First-principles data

DD-RSH-CAM gives Ta on the Hf site in HfNb3O6 (hafnium niobium oxide) (R-3) (sublattice concentration 1/4) a calculated widest band gap in the vicinity of the Fermi level of 1.268 eV, a calculated E_gap (HOMO-LUMO) of 0.856 eV, a total spin moment m_s of the cell of 1 μ_B and a largest local spin magnetic moment μ_spin of 0.071 μ_B.

HSE06 gives a neutral N monovacancy (site 2 of 2) in Ga4N3P (Pmn21) (32-atom simulation cell) (remark: doubtful) a calculated widest band gap in the vicinity of the Fermi level of 1.585 eV, a total spin moment m_s of the cell of 0.000 μ_B and a largest local spin magnetic moment μ_spin of 0.000 μ_B.